Simulation summary

| compound | case | theory | remark | result |
|---|---|---|---|---|
| Si0.5Ge0.5(100)-(2×1) with its dimer atoms each bearing one F | etch step (*Ge)2(*GeF)SiF + F(g) → (*Ge)2SiF2 + *GeF• (F• breaking the Si-Ge dimer bond, from the Si side), bonded neighbors of one Si in the initial state: F (1.59 Å), Ge (2.38 Å), Ge (2.39 Å), Ge (2.46 Å), lateral cell area 1.22 nm² | r2SCAN+rVV10 | this method missed its lab check on barriers; no saddle was found; one random arrangement of the alloy; semilocal DFT tends to lower or remove radicals' barriers | transition-state energy relative to the initial state of the path 0.00 eV |
| electron-induced dipolar dissociation of gaseous Si(OH)3 into Si(OH)2⁺ and OH⁻ | - | CCSD(T)//ωB97X-D3(BJ) | not checked against measurements | minimum energy thermochemically required for the reaction at 0 K 10.75 eV |
| ring-C6 adsorbed on Si-terminated NiSi2(111) | ring-C6: a ring of bare carbon atoms | optB88-vdW//rev-vdW-DF2 | the same calculation in rev-vdW-DF2 missed its lab check; the surface itself rearranges | reaction energy of formation from gaseous CH4 and gaseous H2 13.63 eV |
| SbCl2(PH3)⁻ + Cl dissociation channel of electron attachment to an isolated SbCl3(PH3) molecule | - | r2SCAN-D4//ωB97X-D3(BJ) | not checked against measurements | minimum energy thermochemically required for the reaction at 0 K 1.47 eV |
| H2(ads) on I-precovered Ir(111) with an I areal density of 6.8 × 10^14 cm⁻² | in-plane cell area 1.03 nm² | rev-vdW-DF2 | this method missed its lab check on clean surfaces; an adsorbed state may be short-lived | adsorption energy (negative values indicate binding) -0.05 eV; shift in adsorption energy vs. the clean surface (positive if weaker) -0.01 eV |
| junction of two C54 TiSi2(001) slabs with an interlayer of 3.4 carbon atoms per nm² | written from lowest layer to highest, close-packed rows running in the same direction, cell with a shortest and c longest | DFT-PBEsol | the same calculation in r2SCAN missed its lab check; an idealized interface | work of separation for the easiest cleavage plane 3.23 J/m^2 |
| the reaction O3* → O2* + O* on Rh(111) precovered with 6.0 Cl per nm² | 1.01 nm² cell | optB88-vdW//rev-vdW-DF2 | the same calculation in rev-vdW-DF2 missed its lab check on clean surfaces' barriers; the saddle has no imaginary mode on a rigid slab; the saddle is mainly another motion than the bond's breaking | reverse E_a relative to isolated adsorbed products 2.18 eV; transition-state level on the energy profile, with the gas-phase reactant as zero -2.22 eV |
| HNMe2 adsorbed on bare Cu(111) | coverage 1.14 per nm², intact | r2SCAN+rVV10 | - | net charge of the adsorbed species by Bader partitioning 0.07 e; ΔΦ -1.16 eV |